DFT results

We ran LDA on the (11-20) surface of HfAuAl (space group P63/mmc) (4.4 Å film) and found that its D(E) averaged from about 0.2 eV below to about 0.2 eV above EF is 0.850 states/eV per atom.